Computed values

r2SCAN+rVV10 shifted to the HSE06 gap gives PbRbSbBr6 (P312) a zero-frequency electronic refractive index of 2.06, an electronic part of the relative permittivity (εel) of 4.23, a n at 589 nm of 2.17, a birefringence Δn at long wavelengths of 0.021, an optical anisotropy Δn (589 nm) of 0.029 and a constringence of 12.
r2SCAN gives V6BC3 (P21/m) a mean Bader basin volume V_Bader of V of 9.2 Å3, a mean Bader basin volume V_Bader of B of 11.5 Å3 and a mean Bader basin volume V_Bader of C of 11.0 Å3.
r2SCAN gives Ga2Zn2Ag3 (C2/m) a mean Bader basin volume V_Bader of Ag of 17.7 Å3, a mean Bader basin volume V_Bader of Zn of 14.2 Å3 and a mean Bader basin volume V_Bader of Ga of 16.1 Å3.
r2SCAN gives SrPtGeSi (Cmcm) an elastic tensor component C44 of 48.3 GPa, an elastic tensor component C55 of 35.2 GPa and an elastic tensor component C66 of 45.3 GPa.